With RPBE at r2SCAN's lattice, we obtain for a N-on-B antisite (N$_{\mathrm{B}}$) in zinc-blende BN (charge 0, C3v symmetry) a mean distance from N to 3 N neighbours (for the defect's N) of 1.441 Å.